Computed values

bixbyite In₂O₃ in Ia3̄, Mo atom occupying an In lattice site, charge +2, spin 1/2, on the In site with 6 O at a mean 2.19 Å, about C2 symmetry, nucleus: In with 6 O at 2.14 to 2.42 Å, 3.43 Å from the atom with the most spin, mean of 2 alike
functional: HSE06
quadrupole coupling eQVzz/h of ¹¹⁵In: 217 MHz
field-gradient asymmetry η: 0.39
net spin on the atom (in its Voronoi cell): 0.003 electrons
net s spin on the atom (in its PAW sphere): 0.002 electrons
net p spin on the atom (in its PAW sphere): 0.001 electrons

InGaZnO4 in P2/m, Tc on Ga's site, Ga and Zn ordered in rows, charge +1, spin 3/2, about Cs symmetry, nucleus: In with 6 O at 2.15 to 2.32 Å, 3.72 Å from the atom with the most spin
functional: PBEsol on HSE06 geometries
quadrupole coupling eQVzz/h of ¹¹⁵In: 226 MHz
net spin on the atom (in its Voronoi cell): 0.006 electrons

rutile SnO₂ in P4₂/mnm, defect pair of an In atom occupying a Sn lattice site and a Nb atom occupying a Sn lattice site, charge +1, spin 1/2, about Cs symmetry, nucleus: In with 6 O at 2.09 to 2.28 Å, part of the defect, 2.28 Å from the atom with the most spin
functional: DD-PBE0 on HSE06 geometries
quadrupole coupling eQVzz/h of ¹¹⁵In: 223 MHz
net spin on the atom (in its Voronoi cell): -0.005 electrons

β-Ga₂O₃, defect pair of a Be atom occupying a Ga lattice site and an In atom occupying a Ga lattice site, charge 0, spin 1/2, on the Ga site with 4 O at a mean 1.84 Å and the Ga site with 6 O at a mean 2.00 Å, about C1 symmetry, nucleus: In with 6 O at 2.06 to 2.22 Å, part of the defect, 2.22 Å from the atom with the most spin
functional: DD-PBE0 on HSE06 geometries
quadrupole coupling eQVzz/h of ¹¹⁵In: 197 MHz
net spin on the atom (in its Voronoi cell): -0.004 electrons